Calculated properties

Na₂CdSiS₃Te (Cm, #8); DFT (LDA); hole effective mass (harmonic mean over directions) 0.970 m0